First-principles data

Within r2SCAN, AlSbO4 (aluminum antimonate) [Cmmm] is found to have a binding energy of a hydrogen-like acceptor of 270.71 meV, an orbital radius of a hydrogen-like acceptor of 2.7 Å, a binding energy of a hydrogen-like donor of 49.86 meV, an orbital radius of a hydrogen-like donor of 13.8 Å and a static permittivity that screens a point charge of 10.4.